First-principles data

formula; case; method; remark; result
Al(N(CH3)2)F* on Al-terminated NiAl(100); -; RPBE//rev-vdW-DF2; the same calculation in rev-vdW-DF2 missed its lab check; ΔE_form, energy zero set by solid Al and CH4, NH3, HF and H2 gases -0.58 eV
indium substituting for hafnium near the interface of amorphous HfO2 on amorphous In3GaZn2O8; located 0.7 Å from interface 2 within amorphous HfO2, 8 O nearest neighbours, E_F at VBM(a-In3GaZn2O8), μ referenced to tetragonal In, hcp Hf; HISS; "one site in one model; a hybrid's energy for a metal is a doubtful reference; not checked against measurements"; "formation energy of the 0 charge state 8.24 eV; formation energy of the -1 charge state 9.73 eV"